Relaxed structures from a DFT study of interstitial H near the interface of SiO2 on the polar faces of 4H-SiC (model 3)

They can include metastable forms and reference structures, such as a clean host or a free molecule. Learned potentials proposed many of the starting structures, and made any amorphous part.

A periodic cell (C91H9O62Si119, charge +1), relaxed in r2SCAN:
281
Lattice="11.0972 0 0 -0.4268 11.089 0 -0.2774 0.1456 26.3739" pbc="T T T"
C 4.122 4.502 0.586
C 3.265 7.492 0.582
C 0.031 0.057 0.734
C 8.025 0.791 0.658
C 5.025 1.53 0.685
C 1.954 2.189 0.738
C 10.124 3.017 0.717
C 7.134 3.767 0.67
C 1.148 5.226 0.732
C 6.307 6.713 0.744
C 5.503 9.646 0.659
C 9.293 5.971 0.786
C 0.326 8.178 0.781
C 8.502 8.989 0.81
C 2.409 10.414 0.829
Si 3.711 2.756 1.222
Si 9.766 1.268 1.264
Si 6.732 2.03 1.301
Si 0.72 3.502 1.325
Si 8.847 4.247 1.317
Si 5.847 4.986 1.294
Si 2.859 5.742 1.254
Si 8.024 7.208 1.334
Si 5.008 7.945 1.292
Si 4.182 10.89 1.27
Si -0.11 6.461 1.361
Si 2.019 8.665 1.369
Si 10.223 9.451 1.397
Si 7.167 10.189 1.362
Si 1.619 0.55 1.609
C 9.723 1.28 3.189
C 6.721 2.026 3.189
C 3.717 2.766 3.151
C 0.741 3.503 3.218
C 8.849 4.241 3.208
C 5.853 4.985 3.183
C 2.879 5.734 3.165
C -0.103 6.464 3.243
C 8.01 7.221 3.219
C 5.003 7.945 3.187
C 7.157 10.168 3.231
C 4.163 10.892 3.186
C 2.033 8.67 3.252
C 10.169 9.43 3.273
C 1.608 0.548 3.398
Si 6.294 0.303 3.84
Si 8.433 2.513 3.829
Si 5.431 3.26 3.809
Si 2.452 4.005 3.817
Si 7.571 5.479 3.829
Si 4.578 6.219 3.821
Si 6.717 8.437 3.84
Si 3.338 1.053 3.874
Si 0.305 1.798 3.896
Si 10.56 4.74 3.853
Si 1.605 6.948 3.863
Si 9.72 7.7 3.871
Si 3.736 9.173 3.852
Si 0.76 9.891 3.936
Si 8.873 10.657 3.864
C 6.295 0.299 5.734
C 8.431 2.516 5.729
C 5.437 3.261 5.711
C 2.456 4.005 5.723
C 10.566 4.744 5.748
C 7.572 5.48 5.726
C 4.581 6.221 5.72
C 6.716 8.432 5.735
C 3.734 9.178 5.748
C 3.324 1.05 5.762
C 0.314 1.792 5.777
C 1.606 6.955 5.756
C 9.714 7.699 5.763
C 0.755 9.906 5.81
C 8.863 10.652 5.757
Si 6.718 2.027 6.344
Si 5.86 4.989 6.342
Si 1.605 0.558 6.397
Si 9.707 1.289 6.378
Si 3.736 2.779 6.361
Si 0.752 3.519 6.378
Si 8.858 4.248 6.352
Si 2.882 5.725 6.368
Si -0.101 6.469 6.383
Si 8.002 7.205 6.362
Si 5.008 7.94 6.364
Si 2.035 8.674 6.402
Si 10.137 9.42 6.405
Si 7.15 10.154 6.364
Si 4.166 10.899 6.375
C 6.715 2.025 8.229
C 3.728 2.778 8.246
C 8.865 4.253 8.237
C 5.857 4.99 8.232
C 8.007 7.208 8.249
C 1.599 0.559 8.293
C 9.71 1.286 8.256
C 0.755 3.519 8.271
C 2.877 5.729 8.262
C -0.096 6.479 8.276
C 5.004 7.938 8.256
C 2.029 8.679 8.294
C 10.138 9.424 8.299
C 7.151 10.146 8.254
C 4.157 10.897 8.26
Si 7.149 3.759 8.834
Si 10.982 0.063 8.925
Si 8.002 0.788 8.86
Si 4.998 1.543 8.865
Si 2.034 2.288 8.913
Si 10.14 3.009 8.873
Si 4.147 4.495 8.884
Si 1.175 5.244 8.909
Si 9.293 5.984 8.879
Si 6.302 6.717 8.865
Si 3.3 7.443 8.916
Si 0.322 8.201 8.939
Si 8.436 8.921 8.915
Si 5.439 9.663 8.879
Si 2.451 10.407 8.91
C 7.995 0.777 10.737
C 7.152 3.764 10.703
C 6.309 6.721 10.749
C 10.974 0.071 10.841
C 4.987 1.544 10.752
C 2.037 2.295 10.826
C 10.14 3 10.757
C 4.139 4.498 10.783
C 1.168 5.248 10.816
C 9.309 5.99 10.769
C 3.291 7.44 10.832
C 8.445 8.912 10.834
C 5.435 9.658 10.767
C 2.446 10.412 10.808
C 0.327 8.216 10.864
Si 6.714 2.03 11.283
Si 8.871 4.254 11.312
Si 5.865 4.994 11.313
Si 1.598 0.566 11.433
Si 9.659 1.3 11.427
Si 0.732 3.522 11.413
Si 8.015 7.166 11.436
Si 5.015 7.928 11.386
Si 7.145 10.145 11.386
Si 4.163 10.901 11.38
Si 3.753 2.788 11.461
Si 2.865 5.71 11.473
Si -0.095 6.485 11.462
Si 2.039 8.703 11.484
Si 10.139 9.444 11.51
C 6.708 2.012 13.096
C 8.897 4.266 13.138
C 5.845 5.003 13.138
C 1.598 0.598 13.322
C 0.703 3.527 13.301
C 5.019 7.899 13.265
C 7.13 10.121 13.269
C 4.181 10.899 13.266
C 9.607 1.311 13.362
C 3.784 2.795 13.449
C 2.859 5.69 13.448
C -0.071 6.497 13.39
C 8.018 7.122 13.372
C 2.069 8.732 13.427
C 10.144 9.47 13.48
Si 6.313 0.348 13.767
Si 0.234 1.804 13.846
Si 6.731 8.363 13.846
Si 3.353 1.038 13.903
Si 8.276 2.666 13.864
Si 5.638 3.312 13.895
Si 10.506 4.768 13.886
Si 7.529 5.278 13.888
Si 4.623 6.163 13.868
Si 3.839 9.181 13.941
Si 2.384 3.926 14.044
Si 1.639 7.007 14.035
Si 9.707 7.694 14.02
Si 8.77 10.672 14
Si 0.793 10.001 14.054
C 7.155 3.74 15.118
O 6.427 0.566 15.391
O 3.417 0.86 15.536
O 0.112 1.858 15.468
O 10.211 4.824 15.525
O 4.842 6.021 15.499
H 9.694 7.663 15.506
O 6.679 8.251 15.485
O 4.198 9.186 15.585
O 8.443 10.682 15.642
O 2.056 3.647 15.69
O 1.761 7.207 15.686
O 1 10.245 15.714
H 7.167 3.734 16.204
Si 7.096 11.121 16.446
Si 1.024 2.655 16.529
Si 5.519 8.787 16.464
Si 2.379 0.182 16.558
Si 10.5 4.875 17.106
Si 4.673 6.101 17.086
Si 1.836 6.752 17.229
O 6.265 9.976 17.284
O 1.715 1.445 17.359
O 7.902 1.212 17.465
O 0.017 3.435 17.529
O 0.55 5.896 17.529
O 3.149 5.869 17.515
O 5.079 7.639 17.549
O 5.525 4.961 17.827
O 2.714 10.518 17.789
O 9.298 5.464 18.031
O 1.833 7.852 18.441
H 4.104 8.911 18.912
Si 7.603 1.694 18.951
O 7.034 3.206 18.989
Si 5.721 4.123 19.191
Si 9.619 6.241 19.442
O 10.48 7.644 19.411
Si 2.527 10.556 19.374
O 4.458 3.169 19.568
O 6.513 0.718 19.687
Si 0.879 8.184 19.729
O 3.918 9.456 19.711
O 8.989 1.626 19.785
O 1.193 9.804 19.879
O 8.171 6.638 20.03
O 3.198 0.857 20.119
O 10.437 5.163 20.349
O 5.955 5.193 20.383
O 5.907 7.843 20.586
Si 3.884 2.219 20.755
Si 6.794 6.491 20.84
Si 4.82 8.887 21.108
O 1.292 7.597 21.185
Si 6.28 0.667 21.3
Si 9.071 1.691 21.394
O 5.078 1.663 21.692
O 2.9 3.066 21.693
O 5.444 10.23 21.703
O 9.416 3.193 21.837
Si 10.367 4.495 21.822
O 10.14 0.653 21.995
O 7.626 1.207 21.988
O 3.706 8.197 21.99
O 2.789 5.715 22.09
Si 2.404 7.271 22.32
O 0.703 4.139 22.446
O 7.115 6.338 22.41
Si 2.304 4.255 22.618
O 9.671 5.591 22.761
O 8.73 9.637 23.244
Si 9.499 11.056 23.445
Si 8.291 5.98 23.461
O 1.984 7.616 23.866
O -0.13 11.016 24.108
O 2.75 4.163 24.179
O 8.668 7.281 24.317
O 9.019 0.846 24.443
Si 8.049 8.743 24.416
O 7.851 4.861 24.505
O 6.438 8.614 24.478
O 5.323 4.208 24.584
O 5.962 11.091 24.639
O 7.098 2.417 24.652
O 4.043 6.419 24.728
O 3.956 9.109 24.658
Si 3.934 4.835 25.099
Si 3.15 7.746 25.062
Si 7.583 0.99 25.183
Si 6.777 3.877 25.197
Si 5.381 9.67 25.183
Si 0.82 0.393 25.559
O 1.361 1.968 25.689
O 8.512 9.454 25.779
O 1.743 10.545 25.775
H 4.756 1.658 25.96
H 9.878 3.189 25.993
H 0.813 5.366 26.006
H 6.047 6.858 26.023
H 9.056 6.128 26.073
H 0.048 8.335 26.057

A periodic cell (C91H9O62Si119, charge +1), relaxed in r2SCAN:
281
Lattice="11.0972 0 0 -0.4268 11.089 0 -0.2774 0.1456 26.3739" pbc="T T T"
C 4.118 4.498 0.594
C 3.267 7.487 0.579
C 0.032 0.055 0.735
C 8.026 0.79 0.655
C 5.024 1.527 0.686
C 1.954 2.186 0.74
C 10.124 3.015 0.716
C 7.13 3.765 0.664
C 1.149 5.223 0.733
C 6.307 6.711 0.747
C 5.503 9.646 0.661
C 9.292 5.969 0.781
C 0.327 8.175 0.78
C 8.504 8.986 0.808
C 2.409 10.412 0.829
Si 3.71 2.753 1.223
Si 9.766 1.266 1.261
Si 6.732 2.029 1.296
Si 0.72 3.5 1.323
Si 8.844 4.245 1.31
Si 5.845 4.984 1.292
Si 2.859 5.741 1.254
Si 8.024 7.206 1.331
Si 5.007 7.942 1.289
Si 4.183 10.886 1.269
Si -0.11 6.458 1.357
Si 2.022 8.66 1.364
Si 10.224 9.448 1.395
Si 7.168 10.186 1.356
Si 1.619 0.547 1.608
C 9.724 1.278 3.188
C 6.722 2.023 3.187
C 3.717 2.763 3.154
C 0.741 3.5 3.218
C 8.849 4.239 3.205
C 5.854 4.982 3.183
C 2.879 5.732 3.168
C -0.103 6.461 3.242
C 8.011 7.219 3.219
C 5.004 7.943 3.187
C 7.159 10.165 3.229
C 4.164 10.889 3.187
C 2.034 8.667 3.252
C 10.171 9.427 3.273
C 1.609 0.545 3.399
Si 6.295 0.3 3.836
Si 8.434 2.511 3.825
Si 5.432 3.258 3.808
Si 2.453 4.003 3.816
Si 10.56 4.738 3.849
Si 7.571 5.477 3.826
Si 4.578 6.217 3.82
Si 6.718 8.434 3.837
Si 3.738 9.17 3.849
Si 3.339 1.05 3.873
Si 0.306 1.795 3.894
Si 1.605 6.945 3.861
Si 9.72 7.697 3.868
Si 0.762 9.887 3.934
Si 8.874 10.655 3.861
C 6.297 0.297 5.734
C 8.432 2.514 5.728
C 5.438 3.258 5.712
C 2.458 4.002 5.725
C 10.567 4.741 5.747
C 7.573 5.477 5.726
C 4.582 6.218 5.722
C 6.717 8.43 5.735
C 3.736 9.175 5.749
C 3.325 1.047 5.763
C 0.316 1.79 5.777
C 1.606 6.952 5.757
C 9.715 7.696 5.763
C 0.757 9.902 5.81
C 8.864 10.649 5.756
Si 6.719 2.025 6.341
Si 8.859 4.245 6.349
Si 5.862 4.986 6.341
Si 1.607 0.555 6.394
Si 9.709 1.287 6.374
Si 3.737 2.776 6.359
Si 0.753 3.516 6.376
Si 2.883 5.723 6.367
Si -0.101 6.466 6.38
Si 8.003 7.202 6.359
Si 5.01 7.937 6.362
Si 2.037 8.67 6.401
Si 10.139 9.417 6.402
Si 7.152 10.151 6.361
Si 4.167 10.896 6.373
C 6.716 2.022 8.229
C 3.73 2.775 8.247
C 8.866 4.251 8.238
C 5.859 4.988 8.235
C 8.008 7.204 8.25
C 1.601 0.556 8.292
C 9.713 1.284 8.254
C 0.758 3.516 8.271
C 2.879 5.726 8.264
C -0.096 6.476 8.277
C 5.007 7.935 8.258
C 2.032 8.676 8.295
C 10.141 9.421 8.298
C 7.153 10.143 8.255
C 4.159 10.894 8.261
Si 7.151 3.755 8.833
Si 10.985 0.06 8.921
Si 8.004 0.787 8.853
Si 5 1.539 8.865
Si 2.036 2.285 8.911
Si 10.143 3.007 8.869
Si 4.149 4.492 8.883
Si 1.177 5.242 8.908
Si 9.293 5.982 8.879
Si 6.304 6.714 8.866
Si 3.304 7.44 8.917
Si 0.325 8.197 8.936
Si 8.439 8.916 8.912
Si 5.441 9.659 8.877
Si 2.453 10.404 8.908
C 7.998 0.777 10.731
C 7.154 3.757 10.704
C 10.978 0.068 10.838
C 4.989 1.538 10.756
C 2.039 2.292 10.826
C 10.143 3 10.754
C 4.141 4.493 10.784
C 1.172 5.246 10.816
C 9.309 5.989 10.775
C 6.311 6.719 10.755
C 3.296 7.437 10.838
C 8.45 8.907 10.834
C 5.439 9.655 10.769
C 2.448 10.408 10.808
C 0.33 8.211 10.862
Si 6.716 2.024 11.283
Si 8.873 4.251 11.31
Si 5.868 4.988 11.31
Si 1.601 0.563 11.433
Si 9.664 1.299 11.414
Si 0.735 3.52 11.41
Si 8.014 7.166 11.443
Si 5.02 7.926 11.392
Si 7.153 10.146 11.37
Si 4.162 10.895 11.379
Si 3.753 2.783 11.462
Si 2.868 5.705 11.475
Si -0.092 6.482 11.463
Si 2.041 8.699 11.483
Si 10.147 9.439 11.502
C 6.709 2.001 13.105
C 8.898 4.264 13.138
C 5.85 4.994 13.134
C 1.602 0.595 13.323
C 9.612 1.31 13.349
C 0.705 3.526 13.297
C 5.026 7.901 13.284
C 7.144 10.128 13.251
C 4.18 10.889 13.272
C -0.07 6.494 13.389
C 8.012 7.127 13.4
C 2.066 8.725 13.426
C 3.786 2.789 13.453
C 2.865 5.685 13.452
C 10.153 9.464 13.473
Si 6.312 0.332 13.747
Si 0.239 1.804 13.842
Si 6.736 8.39 13.847
Si 3.352 1.034 13.917
Si 8.282 2.664 13.858
Si 5.636 3.307 13.894
Si 10.509 4.766 13.889
Si 7.53 5.271 13.892
Si 4.631 6.152 13.866
Si 3.825 9.173 13.942
Si 2.382 3.92 14.049
Si 1.641 6.999 14.041
Si 9.715 7.692 14.027
Si 8.792 10.67 13.961
Si 0.801 10.001 14.065
C 7.156 3.729 15.119
O 6.413 0.479 15.398
O 3.424 0.845 15.543
O 0.085 1.858 15.457
O 10.206 4.83 15.522
O 4.897 6.013 15.489
H 9.712 7.673 15.512
O 6.694 8.449 15.505
O 4.152 9.159 15.612
O 8.484 10.679 15.629
O 2.042 3.634 15.687
O 1.765 7.196 15.683
O 1.008 10.243 15.716
H 7.166 3.735 16.205
Si 7.164 11.168 16.389
Si 1.004 2.641 16.527
Si 5.446 8.719 16.467
Si 2.394 0.168 16.59
Si 10.506 4.872 17.107
Si 4.712 6.04 17.082
Si 1.858 6.739 17.232
O 1.698 1.438 17.344
O 6.246 9.99 17.36
O 7.914 1.203 17.458
O -0.018 3.412 17.517
O 0.593 5.846 17.517
O 3.181 5.855 17.481
O 5.194 7.552 17.533
O 5.541 4.877 17.807
O 2.744 10.528 17.801
O 9.312 5.486 18.02
H 5.968 10.32 18.25
O 1.842 7.83 18.426
Si 7.638 1.667 18.968
O 7.007 3.138 19.038
Si 5.71 4.097 19.215
Si 9.622 6.262 19.441
O 10.504 7.643 19.407
Si 2.589 10.518 19.416
O 6.598 0.559 19.617
O 4.434 3.176 19.587
Si 0.911 8.193 19.719
O 9.035 1.607 19.761
O 1.182 9.803 19.838
O 3.891 9.632 19.874
O 3.057 0.927 20.045
O 8.166 6.673 19.996
O 10.418 5.167 20.347
O 5.981 5.196 20.36
O 5.871 7.85 20.495
Si 3.837 2.176 20.732
Si 6.776 6.538 20.798
Si 4.772 8.911 21.039
O 1.335 7.591 21.17
Si 6.3 0.558 21.264
Si 9.084 1.683 21.38
O 5.063 1.529 21.573
O 5.597 10.132 21.74
O 2.946 3.035 21.755
O 9.424 3.181 21.818
Si 10.366 4.491 21.816
O 7.612 1.227 21.915
O 10.136 0.637 21.99
O 3.779 8.134 22.02
O 2.801 5.688 22.085
Si 2.449 7.257 22.302
O 0.707 4.125 22.422
O 7.117 6.387 22.37
Si 2.307 4.241 22.624
O 9.654 5.562 22.768
O 8.735 9.629 23.244
Si 8.267 5.993 23.434
Si 9.501 11.046 23.441
O 2.004 7.591 23.855
O -0.129 11.017 24.108
O 2.711 4.178 24.202
O 8.671 7.276 24.306
O 9.016 0.837 24.432
Si 8.054 8.737 24.416
O 7.783 4.894 24.482
O 6.447 8.611 24.506
O 7.124 2.424 24.646
O 5.284 4.147 24.592
O 5.958 11.096 24.645
O 4.067 6.407 24.742
O 3.957 9.107 24.666
Si 3.161 7.733 25.048
Si 3.918 4.824 25.104
Si 7.585 0.989 25.178
Si 6.758 3.875 25.187
Si 5.381 9.67 25.181
Si 0.821 0.392 25.557
O 1.361 1.966 25.692
O 8.533 9.444 25.78
O 1.743 10.545 25.777
H 4.752 1.656 25.961
H 9.88 3.185 25.991
H 0.816 5.364 26.007
H 6.048 6.855 26.025
H 9.053 6.129 26.067
H 0.049 8.332 26.056

A periodic cell (C91H9O62Si119, charge +1), relaxed in r2SCAN:
281
Lattice="11.0972 0 0 -0.4268 11.089 0 -0.2774 0.1456 26.3739" pbc="T T T"
C 8.045 0.785 0.624
C 4.112 4.488 0.605
C 3.288 7.476 0.571
C 5.524 9.637 0.647
C 0.04 0.049 0.715
C 5.031 1.516 0.687
C 1.962 2.18 0.742
C 10.133 3.012 0.713
C 7.12 3.747 0.675
C 1.158 5.218 0.737
C 9.299 5.962 0.769
C 6.317 6.699 0.752
C 0.343 8.164 0.779
C 8.529 8.961 0.787
C 2.415 10.402 0.807
Si 9.778 1.26 1.249
Si 3.718 2.743 1.23
Si 6.741 2.011 1.294
Si 0.73 3.495 1.324
Si 8.844 4.236 1.3
Si 5.844 4.974 1.298
Si 2.867 5.736 1.26
Si 8.034 7.194 1.332
Si 5.024 7.936 1.285
Si 7.193 10.176 1.326
Si 4.194 10.873 1.253
Si -0.102 6.451 1.354
Si 2.038 8.65 1.351
Si 10.239 9.44 1.383
Si 1.627 0.535 1.594
C 9.736 1.271 3.183
C 6.735 2.01 3.188
C 3.729 2.754 3.16
C 0.753 3.495 3.221
C 8.858 4.233 3.202
C 5.862 4.975 3.191
C 2.89 5.728 3.175
C -0.093 6.455 3.242
C 8.023 7.209 3.221
C 5.018 7.937 3.188
C 2.048 8.661 3.247
C 7.179 10.155 3.212
C 4.176 10.878 3.18
C 10.185 9.421 3.268
C 1.621 0.536 3.39
Si 6.311 0.287 3.829
Si 8.447 2.504 3.822
Si 5.444 3.248 3.81
Si 2.465 3.997 3.819
Si 10.569 4.732 3.849
Si 7.581 5.47 3.828
Si 4.59 6.213 3.825
Si 6.732 8.428 3.834
Si 3.75 9.163 3.849
Si 3.352 1.039 3.869
Si 0.319 1.787 3.89
Si 1.615 6.941 3.862
Si 9.731 7.692 3.867
Si 0.775 9.88 3.929
Si 8.888 10.648 3.855
C 6.312 0.289 5.734
C 8.446 2.51 5.73
C 5.453 3.253 5.718
C 2.472 3.998 5.73
C 7.585 5.474 5.733
C 4.595 6.215 5.73
C 6.731 8.426 5.739
C 3.34 1.04 5.763
C 0.33 1.784 5.777
C 10.578 4.737 5.751
C 1.616 6.948 5.763
C 9.725 7.691 5.766
C 3.748 9.169 5.754
C 0.769 9.897 5.81
C 8.877 10.645 5.757
Si 6.733 2.019 6.343
Si 5.875 4.982 6.348
Si 1.622 0.549 6.391
Si 9.722 1.283 6.375
Si 3.752 2.77 6.362
Si 0.766 3.512 6.375
Si 8.87 4.243 6.353
Si 2.895 5.72 6.372
Si -0.092 6.462 6.387
Si 8.016 7.198 6.368
Si 5.024 7.935 6.37
Si 2.048 8.666 6.405
Si 10.15 9.41 6.402
Si 7.166 10.145 6.366
Si 4.183 10.89 6.377
C 6.732 2.019 8.236
C 8.877 4.252 8.245
C 5.873 4.986 8.247
C 1.62 0.553 8.29
C 9.727 1.281 8.262
C 3.746 2.772 8.255
C 0.771 3.516 8.273
C 2.893 5.726 8.272
C -0.088 6.474 8.29
C 8.021 7.203 8.267
C 5.022 7.935 8.271
C 2.044 8.674 8.305
C 10.15 9.415 8.302
C 7.168 10.139 8.265
C 4.177 10.891 8.271
Si 7.165 3.752 8.842
Si -0.09 0.05 8.911
Si 8.015 0.781 8.862
Si 5.017 1.536 8.875
Si 2.049 2.283 8.91
Si 10.155 3.013 8.868
Si 4.162 4.491 8.889
Si 1.189 5.243 8.912
Si 9.302 5.978 8.9
Si 6.317 6.714 8.882
Si 3.319 7.441 8.928
Si 0.335 8.196 8.948
Si 8.45 8.916 8.932
Si 5.458 9.658 8.896
Si 2.472 10.402 8.915
C 8.014 0.775 10.745
C 7.167 3.756 10.72
C 5.01 1.539 10.775
C 2.051 2.293 10.827
C 10.156 3.011 10.756
C 4.154 4.496 10.793
C 1.183 5.254 10.819
C 9.312 5.984 10.813
C 6.323 6.719 10.775
C 3.312 7.442 10.85
C 5.459 9.657 10.796
C 2.471 10.409 10.818
C -0.514 11.142 10.819
C 0.336 8.214 10.88
C 8.457 8.91 10.871
Si 6.733 2.025 11.303
Si 8.875 4.245 11.342
Si 5.88 4.989 11.321
Si 1.623 0.56 11.43
Si 9.711 1.285 11.356
Si 0.751 3.531 11.407
Si 5.035 7.929 11.421
Si 7.164 10.152 11.424
Si 4.184 10.895 11.406
Si 3.764 2.784 11.461
Si 2.878 5.713 11.481
Si -0.083 6.485 11.48
Si 8.017 7.168 11.483
Si 2.052 8.702 11.496
Si 10.153 9.445 11.53
C 6.755 2.015 13.144
C 9.702 1.286 13.242
C 8.885 4.225 13.215
C 5.858 4.991 13.15
C 1.625 0.594 13.319
C 0.722 3.543 13.292
C 5.04 7.904 13.311
C 7.154 10.149 13.327
C 4.195 10.893 13.301
C 3.798 2.788 13.449
C 2.869 5.695 13.45
C -0.07 6.498 13.403
C 2.069 8.73 13.43
C 8.011 7.121 13.459
C 10.147 9.483 13.531
Si 8.436 2.52 13.724
Si 6.307 0.344 13.84
Si 0.287 1.813 13.817
Si 3.363 1.034 13.925
Si 5.62 3.305 13.88
Si 10.525 4.773 13.922
Si 7.517 5.265 13.919
Si 4.631 6.157 13.881
Si 6.734 8.406 13.945
Si 3.828 9.168 13.975
Si 8.801 10.738 14.01
Si 2.397 3.936 14.05
Si 1.645 7.008 14.051
Si 9.722 7.697 14.069
Si 0.811 10.006 14.082
C 6.933 3.801 15.305
O 0.08 1.9 15.425
O 8.022 2.672 15.437
O 6.359 0.63 15.479
O 10.198 4.868 15.545
O 4.881 5.906 15.483
O 8.915 0.106 15.617
O 3.41 0.886 15.55
H 9.736 7.668 15.552
O 6.665 8.482 15.581
O 4.112 9.14 15.612
O 2.043 3.652 15.68
O 1.747 7.203 15.689
O 1.014 10.263 15.724
Si 7.728 1.031 16.257
H 6.684 4.057 16.325
Si 0.995 2.666 16.516
Si 2.393 0.193 16.599
Si 5.412 8.804 16.561
Si 10.491 4.905 17.136
Si 4.66 6.025 17.074
Si 1.848 6.755 17.243
O 1.67 1.459 17.336
O -0.026 3.437 17.511
O 3.127 5.807 17.458
O 0.561 5.896 17.542
O 5.111 7.514 17.496
O 5.924 9.986 17.524
O 5.487 4.859 17.798
O 2.739 10.568 17.808
O 9.301 5.506 18.062
H 5.421 10.226 18.31
O 1.868 7.852 18.431
Si 7.545 1.505 18.64
O 7.037 3.051 18.756
Si 5.789 4.027 19.147
O 8.96 1.309 19.433
Si 9.624 6.365 19.441
O 10.512 7.734 19.36
Si 2.581 10.558 19.421
O 6.441 0.62 19.485
O 4.519 3.146 19.617
Si 0.92 8.242 19.709
O 1.169 9.852 19.824
O 3.861 9.643 19.869
O 8.179 6.808 19.984
O 3.052 0.961 20.057
O 6.183 5.092 20.286
O 10.438 5.359 20.42
O 5.777 7.755 20.425
Si 6.784 6.527 20.736
Si 3.872 2.177 20.758
Si 4.776 8.897 20.991
Si 6.306 0.557 21.134
Si 9.124 1.534 21.05
O 1.338 7.647 21.167
O 9.606 3.037 21.283
O 5.069 1.476 21.6
O 5.678 10.108 21.613
O 7.658 1.232 21.702
Si 10.341 4.399 21.713
O 10.128 0.547 21.838
O 2.977 3.062 21.762
O 3.787 8.164 22.018
O 2.775 5.705 22.062
O 7.076 6.399 22.319
Si 2.457 7.283 22.287
O 0.68 4.119 22.38
Si 2.278 4.258 22.604
O 9.409 5.118 22.803
O 8.813 9.605 23.214
Si 9.52 11.056 23.342
Si 8.175 5.931 23.401
O 2.04 7.586 23.856
O -0.117 11.104 24.045
O 8.772 7.234 24.135
O 2.64 4.211 24.196
O 9.013 0.816 24.343
Si 8.148 8.689 24.37
O 6.535 8.611 24.506
O 7.226 2.477 24.622
O 5.181 3.964 24.632
O 7.515 5.077 24.574
O 5.975 11.105 24.629
O 4.101 6.358 24.741
O 4.027 9.062 24.653
Si 3.208 7.701 25.037
Si 7.614 1.005 25.132
Si 3.878 4.781 25.106
Si 6.689 3.861 25.206
Si 5.44 9.656 25.163
Si 0.825 0.403 25.523
O 1.376 1.972 25.692
O 8.637 9.343 25.761
O 1.741 10.543 25.753
H 4.756 1.651 25.961
H 9.894 3.184 25.988
H 0.83 5.358 26.011
H 6.064 6.836 26.031
H 9.057 6.129 26.053
H 0.066 8.319 26.055
